Simulation summary

Within PET-OMat-S+D3(BJ) (machine-learned potential), In₂SeS (P-3m1) (remark: without LO-TO splitting) is found to have an ω_max(Γ) of 276 cm^-1.

The (001) facet of In-Ga-Bi compound InGaBi₂ (P-4m2) (9.5 Å film) was studied in PBE+D4, where its calculated Eg equals 0.00 eV.

Within PW91, Si4C3Ge (P-4m2) is found to have a N(E) within ~0.4 eV of EF of 0.168 states/eV per atom.

A neutral vacancy on the Te sublattice (site 3 of 3) in Sb₄SeTe₅ (P-1) (30-atom cell) was studied in PBE+D3(BJ), where its mean outward relaxation of the nearest neighbours around the defect equals -0.186 angstrom and its largest displacement magnitude among host-lattice atoms equals 0.272 angstrom.

Within PBE+D3(BJ), Cd₂MgZnSn₄O₁₂ (R3) is found to have a formation energy of -1.53 eV atom⁻¹.

Within MACE-MPA-0+D3(BJ) (machine-learned potential), Hf₂TiS₃Se₃ (P3m1) is found to have an elastic stiffness coefficient c44 of 10.70 GPa and a Hill-averaged Poisson ratio of 0.213.

Within PBEsol, a film with its surfaces parallel to the (11-20) planes of LuB₂ (lutetium diboride) (about 10 Å thick, with Y for the outermost Lu) is found to have an average nearest-neighbour interatomic distance of 2.025 angstrom, a thickness between the outermost atoms of 8.508 angstrom and a nearest-neighbour distance from a substitution site to the rest of the slab of 2.718 angstrom.

Within PBE+D3(BJ), HfZrBr₇Cl (P1) is found to have a density ρ of 4.521 g/cm3, an average nearest-neighbour interatomic distance of 2.527 angstrom, an a-axis lattice constant of 6.451 angstrom, a lattice parameter b of 6.619 angstrom, a c-axis lattice parameter of 7.811 angstrom and an average Cl nearest-neighbor distance of 2.480 angstrom.

Within LDA, a 2D sheet of titanium vanadium sulfide TiVS₄ (P2/m) (1 layer) (remark: doubtful) is found to have a maximum atom-resolved spin moment of 0.001 μ_B and a near-EF spin polarization of 12.77 %.

Ti₂Pt₂GeSi (R3m) was studied in MACE-MPA-0+D3(BJ) (machine-learned potential), where its elastic stiffness coefficient c44 equals 55.51 GPa.

Within r2SCAN+D3(BJ), a 2D sheet of MoSeTe (R3m) (4 layers) (remark: doubtful) is found to have a work function φ of 5.63 eV.

The (110) facet of B2 TiZn (6.6 Å film) was studied in PBEsol, where its surface energy equals 2.08 J/m^2.